According to HSE06, the (010) surface plane of Na2LaLuS4 (space group C2/m, #12) (thickness t = 10.1 Å) has a theoretical band gap Eg of 3.02 eV.